Crystal, Space group, System, Theory, Result
Hf3VCN3, Amm2, on the lattice of Ti3VCN3, WC, density of states within about 0.2 eV of the Fermi energy 0.341 states/eV per atom
N₂NbTi, "P3m1, no. 156", -, GGA-PBEsol, density of states within about 0.2 eV of the Fermi energy 0.676 states/eV per atom; Fermi velocity averaged over the Fermi surface 2.937 10⁵ m/s